| compound | space group | functional | logarithmic mean energy of the phonons that couple [meV] | London penetration depth without defects [nm] | coherence length without defects [nm] | product of λ and the phonons' mean square energy [meV²] |
|---|---|---|---|---|---|---|
| rock-salt LaTe | Fm-3m | DFT (PBEsol) | 8.5 | 47 | 2985 | 49 |